Simulation summary

α-cristobalite SiO2(101) with 4.9 single silanols per nm², band of the antisymmetric Zr-N stretch of N bonded to two C and Zr (mixed with the rock of CH3 bonded to N; one mode per cell) at the reacting site after the step Hf-O-H* + Zr(NMe2)4 → Hf-O-Zr(NMe2)3* + HNMe2 (earlier: HfCl4 binds at O-H and loses Cl as HCl, then H2O replaces the grafted group's Cl with OH, releasing HCl (three times)), 1.6 nm² cell
functional: r2SCAN+rVV10
remark: such values missed their lab check in r2SCAN+rVV10; the product may have lower forms
harmonic frequency: 547 1/cm
harmonic band position after H → D exchange: 491 1/cm